Relaxed structures from a DFT study of interstitial F at the 1/2⟨110⟩ edge dislocation in Pd (Fm-3m)

They can include metastable forms and reference structures, such as a clean host or a free molecule. Learned potentials proposed many of the starting structures, and made any amorphous part.

The defect in the dipole's cell (FPd744), relaxed in PBEsol with the first 506 atoms held:
745
Lattice="42.7653 0 0 0.0709 26.8455 2.3746 0 0 9.4982" pbc="T T T"
Pd 42.672 1.163 0.729
Pd 2.759 1.301 0.702
Pd 5.615 1.403 0.681
Pd 8.49 1.445 0.675
Pd 11.375 1.429 0.677
Pd 14.242 1.353 0.69
Pd 28.56 7.422 0.691
Pd 31.296 7.415 0.692
Pd 34.032 7.45 0.688
Pd 25.825 7.469 0.686
Pd 36.768 7.527 0.678
Pd 23.094 7.56 0.677
Pd 17.703 7.836 0.699
Pd 2.09 7.926 0.721
Pd 34.149 0.783 0.792
Pd 36.985 0.884 0.775
Pd 39.826 1.018 0.753
Pd 15.075 7.994 0.783
Pd 4.701 8.055 0.832
Pd 12.482 8.064 0.921
Pd 9.889 8.043 1.013
Pd 7.291 8.064 0.969
Pd 1.243 3.424 1.444
Pd 15.761 3.484 1.424
Pd 4.111 3.552 1.403
Pd 7.01 3.616 1.367
Pd 9.948 3.619 1.358
Pd 12.875 3.589 1.381
Pd 32.707 2.965 1.535
Pd 35.514 3.035 1.523
Pd 38.33 3.146 1.502
Pd 41.16 3.28 1.475
Pd 27.237 9.691 1.487
Pd 29.941 9.666 1.484
Pd 32.646 9.678 1.485
Pd 35.349 9.732 1.488
Pd 24.538 9.759 1.493
Pd 38.043 9.832 1.492
Pd 21.853 9.876 1.502
Pd 19.187 10.027 1.525
Pd 40.721 9.968 1.505
Pd 0.616 10.122 1.538
Pd 35.27 16.51 1.518
Pd 16.535 10.191 1.566
Pd 3.267 10.27 1.586
Pd 5.924 10.349 1.65
Pd 13.882 10.313 1.624
Pd 37.923 16.639 1.573
Pd 40.577 16.795 1.613
Pd 0.483 16.94 1.633
Pd 3.171 17.056 1.639
Pd 5.872 17.128 1.643
Pd 11.281 17.143 1.644
Pd 13.982 17.092 1.639
Pd 8.577 17.154 1.645
Pd 11.226 10.348 1.686
Pd 8.577 10.352 1.699
Pd 8.475 5.786 1.98
Pd 11.438 5.781 2
Pd 14.426 5.729 2.107
Pd 5.493 5.775 2.059
Pd 39.642 5.413 2.242
Pd 20.17 5.457 2.229
Pd 42.453 5.544 2.21
Pd 17.334 5.599 2.187
Pd 2.546 5.68 2.16
Pd 25.754 5.236 2.28
Pd 28.529 5.183 2.29
Pd 31.3 5.176 2.292
Pd 34.073 5.216 2.284
Pd 22.97 5.331 2.259
Pd 36.852 5.298 2.267
Pd 31.292 11.929 2.282
Pd 33.977 11.957 2.293
Pd 36.66 12.037 2.307
Pd 39.332 12.167 2.324
Pd 41.996 12.32 2.348
Pd 4.317 26.004 2.342
Pd 12.827 26.043 2.337
Pd 7.152 26.075 2.332
Pd 9.99 26.089 2.332
Pd 1.894 12.47 2.375
Pd 15.253 12.525 2.39
Pd 4.564 12.58 2.404
Pd 7.238 12.622 2.434
Pd 9.909 12.623 2.443
Pd 12.581 12.602 2.422
Pd 36.459 18.837 2.372
Pd 39.099 18.989 2.442
Pd 4.473 19.346 2.444
Pd 7.209 19.397 2.438
Pd 9.945 19.406 2.438
Pd 12.681 19.374 2.441
Pd 35.701 25.475 2.435
Pd 38.553 25.603 2.409
Pd 41.402 25.748 2.385
Pd 1.48 25.888 2.362
Pd 41.786 19.131 2.461
Pd 1.74 19.254 2.455
Pd 9.933 1.444 3.05
Pd 21.734 7.62 3.048
Pd 38.132 7.58 3.047
Pd 40.849 7.706 3.042
Pd 38.405 0.949 3.139
Pd 41.248 1.09 3.115
Pd 1.333 1.235 3.09
Pd 15.671 1.293 3.078
Pd 4.186 1.359 3.065
Pd 7.05 1.432 3.051
Pd 12.811 1.399 3.056
Pd 27.192 7.44 3.064
Pd 29.928 7.414 3.066
Pd 32.664 7.428 3.065
Pd 24.458 7.51 3.056
Pd 35.4 7.484 3.058
Pd 0.767 7.849 3.065
Pd 19.036 7.759 3.056
Pd 16.382 7.917 3.107
Pd 3.401 8 3.143
Pd 35.302 14.25 3.103
Pd 37.971 14.367 3.131
Pd 35.567 0.828 3.159
Pd 13.777 8.047 3.224
Pd 40.634 14.519 3.158
Pd 0.533 14.671 3.181
Pd 3.207 14.797 3.197
Pd 13.942 14.833 3.203
Pd 5.89 14.87 3.212
Pd 8.575 14.893 3.223
Pd 11.259 14.882 3.219
Pd 3.027 21.535 3.233
Pd 5.805 21.612 3.218
Pd 8.577 21.646 3.212
Pd 11.348 21.633 3.215
Pd 5.997 8.076 3.279
Pd 37.345 21.156 3.336
Pd 40.196 21.293 3.289
Pd 0.238 21.423 3.258
Pd 8.589 8.047 3.383
Pd 11.187 8.053 3.356
Pd 8.476 3.621 3.733
Pd 11.417 3.611 3.74
Pd 17.194 3.412 3.819
Pd 42.581 3.352 3.835
Pd 2.674 3.493 3.799
Pd 14.322 3.546 3.776
Pd 5.555 3.595 3.758
Pd 31.305 2.949 3.912
Pd 34.11 2.994 3.905
Pd 36.921 3.086 3.888
Pd 39.743 3.211 3.863
Pd 25.887 9.719 3.865
Pd 28.589 9.673 3.86
Pd 31.293 9.667 3.858
Pd 33.998 9.699 3.861
Pd 23.193 9.812 3.871
Pd 36.698 9.776 3.864
Pd 20.518 9.949 3.886
Pd 39.384 9.897 3.871
Pd 42.053 10.044 3.894
Pd 17.86 10.109 3.918
Pd 1.941 10.2 3.935
Pd 36.597 16.566 3.922
Pd 4.595 10.321 3.991
Pd 12.553 10.34 4.032
Pd 15.209 10.262 3.968
Pd 39.249 16.718 3.97
Pd 41.91 16.87 4
Pd 1.825 17.003 4.012
Pd 4.52 17.098 4.015
Pd 7.224 17.146 4.019
Pd 12.632 17.124 4.016
Pd 9.929 17.153 4.02
Pd 41.49 23.557 4.024
Pd 1.553 23.69 3.998
Pd 4.367 23.796 3.978
Pd 12.782 23.831 3.973
Pd 7.174 23.86 3.968
Pd 9.977 23.872 3.967
Pd 9.901 10.349 4.076
Pd 7.252 10.355 4.055
Pd 35.778 23.281 4.095
Pd 38.644 23.414 4.054
Pd 6.989 5.788 4.382
Pd 9.954 5.783 4.352
Pd 12.933 5.767 4.423
Pd 4.006 5.738 4.491
Pd 15.892 5.67 4.529
Pd 24.363 5.279 4.645
Pd 21.572 5.391 4.62
Pd 38.245 5.352 4.63
Pd 18.758 5.527 4.585
Pd 41.043 5.477 4.601
Pd 1.108 5.613 4.563
Pd 27.142 5.204 4.661
Pd 29.914 5.174 4.666
Pd 32.686 5.19 4.664
Pd 35.461 5.252 4.652
Pd 32.635 11.937 4.661
Pd 35.319 11.989 4.675
Pd 37.998 12.097 4.69
Pd 40.665 12.242 4.71
Pd 0.562 12.397 4.736
Pd 35.158 18.776 4.685
Pd 42.824 25.82 4.747
Pd 2.899 25.951 4.726
Pd 5.735 26.046 4.71
Pd 14.246 25.999 4.718
Pd 8.571 26.089 4.706
Pd 11.409 26.073 4.708
Pd 3.228 12.533 4.763
Pd 16.587 12.46 4.75
Pd 5.901 12.609 4.794
Pd 8.574 12.625 4.817
Pd 11.244 12.617 4.81
Pd 13.917 12.572 4.78
Pd 37.772 18.913 4.79
Pd 40.437 19.062 4.831
Pd 0.378 19.195 4.834
Pd 3.105 19.305 4.824
Pd 5.841 19.377 4.815
Pd 8.577 19.406 4.812
Pd 11.313 19.395 4.813
Pd 37.128 25.535 4.797
Pd 39.978 25.675 4.771
Pd 5.615 1.403 5.43
Pd 8.49 1.445 5.424
Pd 11.375 1.429 5.426
Pd 14.242 1.353 5.44
Pd 28.56 7.422 5.44
Pd 31.296 7.415 5.441
Pd 34.032 7.45 5.437
Pd 25.825 7.469 5.435
Pd 36.768 7.527 5.427
Pd 23.094 7.56 5.426
Pd 39.493 7.641 5.417
Pd 20.381 7.686 5.423
Pd 17.703 7.836 5.448
Pd 42.196 7.776 5.423
Pd 34.149 0.783 5.541
Pd 36.985 0.884 5.524
Pd 39.826 1.018 5.502
Pd 42.672 1.163 5.478
Pd 2.759 1.301 5.452
Pd 2.09 7.926 5.47
Pd 15.075 7.994 5.532
Pd 33.965 14.218 5.462
Pd 36.638 14.301 5.492
Pd 39.303 14.441 5.519
Pd 41.965 14.597 5.545
Pd 4.701 8.055 5.581
Pd 1.869 14.739 5.564
Pd 4.548 14.841 5.579
Pd 15.282 14.788 5.569
Pd 7.233 14.886 5.593
Pd 9.917 14.891 5.597
Pd 12.601 14.864 5.586
Pd 41.603 21.359 5.647
Pd 1.634 21.482 5.619
Pd 4.417 21.579 5.599
Pd 7.191 21.635 5.588
Pd 9.963 21.645 5.587
Pd 12.735 21.609 5.594
Pd 7.291 8.064 5.718
Pd 12.482 8.064 5.67
Pd 35.89 21.095 5.75
Pd 38.778 21.224 5.683
Pd 9.889 8.043 5.763
Pd 7.01 3.616 6.116
Pd 9.948 3.619 6.107
Pd 12.875 3.589 6.13
Pd 41.16 3.28 6.225
Pd 1.243 3.424 6.193
Pd 15.761 3.484 6.173
Pd 4.111 3.552 6.153
Pd 27.237 9.691 6.236
Pd 29.941 9.666 6.233
Pd 32.646 9.678 6.234
Pd 35.349 9.732 6.237
Pd 24.538 9.759 6.242
Pd 38.043 9.832 6.241
Pd 32.707 2.965 6.284
Pd 35.514 3.035 6.272
Pd 38.33 3.146 6.251
Pd 21.853 9.876 6.251
Pd 19.187 10.027 6.274
Pd 40.721 9.968 6.254
Pd 0.616 10.122 6.287
Pd 16.535 10.191 6.316
Pd 3.267 10.27 6.336
Pd 35.27 16.51 6.268
Pd 37.923 16.639 6.322
Pd 5.771 23.834 6.346
Pd 8.575 23.873 6.341
Pd 11.379 23.858 6.343
Pd 5.924 10.349 6.399
Pd 11.226 10.348 6.435
Pd 13.882 10.313 6.373
Pd 8.577 10.352 6.448
Pd 40.577 16.795 6.362
Pd 0.483 16.94 6.382
Pd 3.171 17.056 6.388
Pd 5.872 17.128 6.392
Pd 11.281 17.143 6.393
Pd 13.982 17.092 6.388
Pd 8.577 17.154 6.395
Pd 37.213 23.344 6.448
Pd 40.069 23.486 6.413
Pd 0.141 23.626 6.385
Pd 2.961 23.748 6.362
Pd 8.475 5.786 6.729
Pd 11.438 5.781 6.749
Pd 5.493 5.775 6.808
Pd 17.334 5.599 6.937
Pd 2.546 5.68 6.909
Pd 14.426 5.729 6.856
Pd 25.754 5.236 7.029
Pd 28.529 5.183 7.039
Pd 31.3 5.176 7.041
Pd 34.073 5.216 7.034
Pd 22.97 5.331 7.008
Pd 36.852 5.298 7.016
Pd 39.642 5.413 6.991
Pd 20.17 5.457 6.978
Pd 42.453 5.544 6.959
Pd 31.292 11.929 7.031
Pd 33.977 11.957 7.042
Pd 36.66 12.037 7.057
Pd 39.332 12.167 7.073
Pd 41.996 12.32 7.097
Pd 1.894 12.47 7.124
Pd 15.253 12.525 7.139
Pd 36.459 18.837 7.121
Pd 41.402 25.748 7.134
Pd 1.48 25.888 7.111
Pd 4.317 26.004 7.091
Pd 12.827 26.043 7.086
Pd 7.152 26.075 7.082
Pd 9.99 26.089 7.081
Pd 4.564 12.58 7.153
Pd 7.238 12.622 7.183
Pd 9.909 12.623 7.192
Pd 12.581 12.602 7.171
Pd 39.099 18.989 7.191
Pd 41.786 19.131 7.21
Pd 1.74 19.254 7.204
Pd 4.473 19.346 7.193
Pd 7.209 19.397 7.187
Pd 9.945 19.406 7.187
Pd 12.681 19.374 7.19
Pd 35.701 25.475 7.185
Pd 38.553 25.603 7.159
Pd 1.333 1.235 7.839
Pd 15.671 1.293 7.827
Pd 4.186 1.359 7.814
Pd 7.05 1.432 7.799
Pd 9.933 1.444 7.799
Pd 12.811 1.399 7.805
Pd 27.192 7.44 7.813
Pd 29.928 7.414 7.815
Pd 32.664 7.428 7.814
Pd 24.458 7.51 7.805
Pd 35.4 7.484 7.807
Pd 21.734 7.62 7.797
Pd 38.132 7.58 7.796
Pd 40.849 7.706 7.791
Pd 0.767 7.849 7.814
Pd 19.036 7.759 7.804
Pd 35.567 0.828 7.908
Pd 38.405 0.949 7.887
Pd 41.248 1.09 7.864
Pd 16.382 7.917 7.856
Pd 3.401 8 7.892
Pd 35.302 14.25 7.852
Pd 37.971 14.367 7.88
Pd 40.634 14.519 7.907
Pd 0.533 14.671 7.93
Pd 3.207 14.797 7.946
Pd 13.777 8.047 7.973
Pd 5.997 8.076 8.028
Pd 13.942 14.833 7.953
Pd 5.89 14.87 7.961
Pd 8.575 14.893 7.972
Pd 11.259 14.883 7.968
Pd 40.196 21.293 8.038
Pd 0.238 21.423 8.007
Pd 3.027 21.535 7.982
Pd 5.805 21.612 7.967
Pd 8.577 21.646 7.961
Pd 11.348 21.633 7.964
Pd 8.589 8.047 8.132
Pd 11.187 8.053 8.105
Pd 37.345 21.156 8.085
Pd 2.674 3.493 8.548
Pd 14.322 3.546 8.525
Pd 5.555 3.595 8.507
Pd 8.476 3.621 8.482
Pd 11.417 3.611 8.489
Pd 36.921 3.086 8.637
Pd 39.743 3.211 8.612
Pd 17.194 3.412 8.568
Pd 42.581 3.352 8.584
Pd 25.887 9.719 8.614
Pd 28.589 9.673 8.609
Pd 31.293 9.667 8.607
Pd 33.998 9.699 8.61
Pd 23.193 9.812 8.62
Pd 36.698 9.776 8.613
Pd 20.518 9.949 8.635
Pd 39.384 9.897 8.62
Pd 42.053 10.044 8.642
Pd 31.305 2.949 8.66
Pd 34.11 2.994 8.654
Pd 17.86 10.109 8.667
Pd 1.941 10.2 8.684
Pd 4.595 10.321 8.74
Pd 15.209 10.262 8.717
Pd 36.597 16.566 8.671
Pd 39.249 16.718 8.719
Pd 41.91 16.87 8.749
Pd 1.553 23.69 8.748
Pd 4.367 23.796 8.727
Pd 12.782 23.831 8.722
Pd 7.174 23.86 8.717
Pd 9.977 23.872 8.716
Pd 9.901 10.349 8.825
Pd 12.553 10.34 8.781
Pd 7.252 10.355 8.804
Pd 1.825 17.003 8.761
Pd 4.52 17.098 8.764
Pd 7.224 17.146 8.768
Pd 12.632 17.124 8.765
Pd 9.929 17.153 8.769
Pd 35.778 23.281 8.844
Pd 38.644 23.414 8.804
Pd 41.49 23.557 8.773
Pd 6.989 5.788 9.131
Pd 9.954 5.783 9.101
Pd 4.006 5.738 9.24
Pd 12.933 5.767 9.172
Pd 18.758 5.527 9.334
Pd 1.108 5.613 9.312
Pd 15.892 5.67 9.278
Pd 27.142 5.204 9.41
Pd 29.914 5.174 9.415
Pd 32.686 5.19 9.413
Pd 24.363 5.279 9.394
Pd 35.461 5.252 9.401
Pd 21.572 5.391 9.368
Pd 38.245 5.352 9.379
Pd 41.043 5.477 9.35
Pd 32.635 11.937 9.41
Pd 35.319 11.989 9.424
Pd 37.998 12.097 9.438
Pd 35.158 18.776 9.434
Pd 40.665 12.242 9.459
Pd 0.562 12.397 9.485
Pd 3.228 12.533 9.512
Pd 16.587 12.46 9.499
Pd 5.901 12.609 9.543
Pd 13.917 12.572 9.529
Pd 37.772 18.913 9.539
Pd 37.128 25.535 9.546
Pd 39.978 25.675 9.52
Pd 42.824 25.82 9.496
Pd 2.899 25.951 9.474
Pd 5.735 26.046 9.459
Pd 14.246 25.999 9.467
Pd 8.571 26.089 9.455
Pd 11.409 26.073 9.457
Pd 8.574 12.625 9.566
Pd 11.244 12.617 9.559
Pd 40.437 19.062 9.58
Pd 0.378 19.195 9.583
Pd 3.105 19.305 9.573
Pd 5.841 19.377 9.564
Pd 8.577 19.406 9.561
Pd 11.313 19.395 9.562
Pd 39.493 7.641 10.166
Pd 20.381 7.686 10.172
Pd 42.196 7.776 10.172
Pd 33.965 14.218 10.21
Pd 36.638 14.301 10.241
Pd 39.303 14.441 10.268
Pd 41.965 14.597 10.294
Pd 1.869 14.739 10.313
Pd 4.548 14.841 10.328
Pd 15.282 14.788 10.318
Pd 7.233 14.886 10.342
Pd 9.917 14.891 10.346
Pd 12.601 14.864 10.335
Pd 4.417 21.579 10.348
Pd 7.191 21.635 10.337
Pd 9.963 21.645 10.336
Pd 12.735 21.609 10.343
Pd 38.778 21.224 10.432
Pd 41.603 21.359 10.396
Pd 1.634 21.482 10.368
Pd 35.89 21.095 10.499
Pd 0.141 23.626 11.134
Pd 2.961 23.748 11.111
Pd 5.771 23.834 11.095
Pd 8.575 23.873 11.09
Pd 11.379 23.858 11.092
Pd 37.213 23.344 11.197
Pd 40.069 23.486 11.162
Pd 22.813 0.915 0.748
Pd 19.963 1.071 0.728
Pd 17.103 1.226 0.712
Pd 28.47 0.736 0.781
Pd 31.321 0.749 0.802
Pd 25.643 0.79 0.767
Pd 29.899 2.949 1.533
Pd 27.095 2.977 1.524
Pd 24.292 3.06 1.509
Pd 21.471 3.187 1.485
Pd 18.627 3.336 1.458
Pd 24.64 16.526 1.529
Pd 27.303 16.466 1.466
Pd 32.61 16.452 1.467
Pd 21.988 16.683 1.563
Pd 19.331 16.845 1.592
Pd 16.662 16.988 1.617
Pd 26.048 18.749 2.237
Pd 28.659 18.743 2.163
Pd 31.259 18.738 2.173
Pd 28.609 11.931 2.284
Pd 25.926 11.975 2.298
Pd 23.246 12.07 2.314
Pd 20.577 12.217 2.332
Pd 33.854 18.737 2.261
Pd 15.665 25.947 2.349
Pd 17.916 12.38 2.359
Pd 23.44 18.873 2.37
Pd 20.777 19.03 2.398
Pd 18.096 19.178 2.423
Pd 15.395 19.298 2.434
Pd 27.087 25.375 2.411
Pd 24.238 25.479 2.387
Pd 21.374 25.65 2.372
Pd 18.514 25.812 2.36
Pd 30 25.401 2.462
Pd 32.862 25.411 2.464
Pd 27.06 0.771 3.15
Pd 24.23 0.854 3.135
Pd 21.388 0.994 3.112
Pd 18.532 1.152 3.095
Pd 27.283 14.209 3.079
Pd 29.954 14.189 3.065
Pd 32.627 14.195 3.075
Pd 24.611 14.27 3.109
Pd 21.94 14.403 3.13
Pd 29.889 0.737 3.161
Pd 32.738 0.763 3.173
Pd 19.279 14.569 3.154
Pd 16.615 14.724 3.18
Pd 22.387 21.192 3.193
Pd 19.636 21.346 3.225
Pd 16.877 21.479 3.227
Pd 14.113 21.577 3.221
Pd 25.374 21.045 3.36
Pd 34.445 21.049 3.419
Pd 28.737 21.031 3.535
Pd 31.556 21.024 3.501
Pd 20.051 3.261 3.846
Pd 28.628 16.465 3.823
Pd 31.281 16.452 3.823
Pd 25.694 3.018 3.894
Pd 28.499 2.962 3.904
Pd 22.882 3.121 3.873
Pd 25.972 16.489 3.871
Pd 33.939 16.471 3.866
Pd 23.308 16.581 3.919
Pd 20.653 16.754 3.95
Pd 17.995 16.919 3.981
Pd 15.321 17.045 4.003
Pd 24.127 23.304 4.036
Pd 21.246 23.47 4.013
Pd 18.404 23.625 3.997
Pd 15.587 23.747 3.984
Pd 27.052 23.146 4.065
Pd 32.927 23.225 4.148
Pd 30.043 23.225 4.167
Pd 29.95 18.75 4.535
Pd 32.556 18.729 4.587
Pd 27.329 18.771 4.554
Pd 27.268 11.948 4.665
Pd 29.95 11.925 4.656
Pd 24.585 12.013 4.681
Pd 21.91 12.137 4.697
Pd 19.246 12.298 4.72
Pd 24.734 18.763 4.688
Pd 22.081 18.917 4.749
Pd 19.94 25.735 4.741
Pd 17.087 25.885 4.729
Pd 19.431 19.106 4.79
Pd 16.746 19.244 4.806
Pd 14.036 19.34 4.812
Pd 25.672 25.441 4.771
Pd 28.519 25.374 4.799
Pd 31.426 25.401 4.839
Pd 34.287 25.439 4.828
Pd 22.806 25.569 4.757
Pd 28.618 14.199 5.444
Pd 31.289 14.189 5.441
Pd 25.641 0.808 5.523
Pd 28.485 0.763 5.538
Pd 31.322 0.752 5.548
Pd 22.808 0.917 5.498
Pd 19.96 1.072 5.478
Pd 17.102 1.227 5.462
Pd 25.947 14.23 5.468
Pd 23.274 14.325 5.496
Pd 20.61 14.485 5.516
Pd 17.95 14.653 5.543
Pd 23.616 21.056 5.466
Pd 20.981 21.272 5.61
Pd 18.253 21.42 5.607
Pd 15.494 21.534 5.599
Pd 27.431 21.046 5.824
Pd 32.976 21.027 5.85
Pd 30.128 21.033 5.917
Pd 21.47 3.186 6.234
Pd 18.627 3.337 6.208
Pd 27.305 16.471 6.214
Pd 29.955 16.46 6.192
Pd 32.61 16.452 6.216
Pd 27.095 2.983 6.277
Pd 29.903 2.957 6.285
Pd 24.288 3.062 6.261
Pd 24.641 16.516 6.275
Pd 21.982 16.662 6.311
Pd 19.332 16.848 6.344
Pd 16.664 16.991 6.368
Pd 25.69 23.338 6.446
Pd 22.687 23.383 6.399
Pd 19.813 23.558 6.382
Pd 16.991 23.693 6.366
Pd 14.182 23.796 6.353
Pd 31.495 23.227 6.539
Pd 34.356 23.242 6.497
Pd 28.608 23.258 6.534
F 25.339 21.113 6.644
Pd 31.26 18.738 6.922
Pd 28.649 18.771 6.913
Pd 28.608 11.932 7.033
Pd 25.925 11.973 7.048
Pd 26.046 18.73 7.011
Pd 33.854 18.736 7.008
Pd 23.246 12.068 7.064
Pd 20.577 12.216 7.082
Pd 17.917 12.382 7.109
Pd 23.421 18.841 7.101
Pd 24.232 25.501 7.145
Pd 21.369 25.652 7.12
Pd 18.509 25.816 7.111
Pd 15.664 25.949 7.099
Pd 20.788 19.041 7.158
Pd 18.105 19.185 7.177
Pd 15.398 19.299 7.185
Pd 30.002 25.412 7.205
Pd 32.864 25.415 7.211
Pd 27.123 25.45 7.179
Pd 18.533 1.151 7.844
Pd 27.284 14.209 7.828
Pd 29.954 14.19 7.813
Pd 32.627 14.195 7.824
Pd 24.226 0.845 7.884
Pd 27.057 0.761 7.903
Pd 29.909 0.751 7.922
Pd 32.745 0.765 7.924
Pd 21.389 0.989 7.861
Pd 24.61 14.268 7.859
Pd 21.941 14.404 7.882
Pd 19.282 14.575 7.904
Pd 16.617 14.726 7.93
Pd 22.477 21.189 8.002
Pd 19.653 21.354 7.989
Pd 16.881 21.482 7.979
Pd 14.115 21.577 7.971
Pd 34.442 21.047 8.167
Pd 31.521 21.024 8.274
Pd 28.63 21.051 8.332
Pd 25.692 3.011 8.643
Pd 22.882 3.118 8.622
Pd 20.052 3.259 8.595
Pd 25.975 16.484 8.624
Pd 28.63 16.468 8.572
Pd 31.282 16.451 8.572
Pd 33.94 16.47 8.615
Pd 28.497 2.958 8.655
Pd 23.312 16.589 8.669
Pd 20.663 16.77 8.704
Pd 18.001 16.923 8.731
Pd 25.894 21.043 8.729
Pd 21.257 23.465 8.75
Pd 18.405 23.626 8.748
Pd 15.587 23.748 8.734
Pd 15.322 17.045 8.751
Pd 24.171 23.261 8.767
Pd 30.055 23.231 8.913
Pd 32.927 23.221 8.895
Pd 27.168 23.286 8.879
Pd 32.56 18.728 9.335
Pd 27.356 18.769 9.326
Pd 29.961 18.758 9.274
Pd 27.267 11.947 9.414
Pd 29.95 11.924 9.404
Pd 24.585 12.014 9.431
Pd 21.91 12.14 9.447
Pd 24.73 18.771 9.428
Pd 19.247 12.301 9.469
Pd 22.123 18.961 9.516
Pd 19.45 19.113 9.541
Pd 25.662 25.429 9.527
Pd 22.807 25.559 9.496
Pd 19.943 25.731 9.489
Pd 17.087 25.885 9.48
Pd 16.752 19.244 9.554
Pd 14.037 19.34 9.561
Pd 28.576 25.424 9.575
Pd 31.443 25.406 9.591
Pd 34.289 25.438 9.577
Pd 25.946 14.232 10.217
Pd 28.619 14.193 10.191
Pd 31.291 14.186 10.19
Pd 23.274 14.333 10.245
Pd 20.611 14.493 10.266
Pd 17.95 14.653 10.291
Pd 21.048 21.277 10.349
Pd 15.497 21.533 10.348
Pd 23.866 21.107 10.427
Pd 18.265 21.418 10.353
Pd 32.988 21.027 10.59
Pd 30.088 21.03 10.662
Pd 29.957 16.453 10.938
Pd 27.226 21.028 10.879
Pd 22.682 23.391 11.128
Pd 19.826 23.55 11.124
Pd 16.995 23.69 11.114
Pd 14.182 23.796 11.102
Pd 25.589 23.186 11.157
Pd 34.356 23.243 11.247
Pd 28.603 23.238 11.272
Pd 31.49 23.217 11.284
